Calculated properties

Crystal & Symmetry & Functional & Result & experiment \\
\hline
N2H8Te & Fm-3m & r2SCAN+D4 & density 1.88 g/cc; energy above the convex hull of competing phases -45 meV per atom & - \\
CdCN2 & R3m & r²SCAN & density 4.02 g/cc; energy above the convex hull of competing phases 125 meV per atom; atomisation energy per atom 4.46 eV/atom & - \\
RbAlSi2O6 & Cc & r²SCAN & density 3.01 g/cc; energy above the convex hull of competing phases 41 meV per atom; atomisation energy per atom 6.07 eV/atom & - \\
LiNaSO4 & I-4 & r²SCAN & density 2.22 g/cc; energy above the convex hull of competing phases 23 meV per atom; atomisation energy per atom 4.41 eV/atom & LiNaSO4 (hexagonal, P31c): density 2.54 g/cm³ \\